| crystal | system | functional | remark | d_min(Pt_ads···H_surf), nonbonded [angstrom] | maximum change in Pt–C bond length upon adsorption [angstrom] |
|---|---|---|---|---|---|
| Pt(MeCp)Me3 adsorbed on hydroxylated anatase TiO2(001), with 4.7 terminal OH per nm² | molecular adsorbate, areal density 0.78 nm⁻² | r2SCAN+rVV10 | the real surface's reconstruction is left out | 2.56 | -0.024 |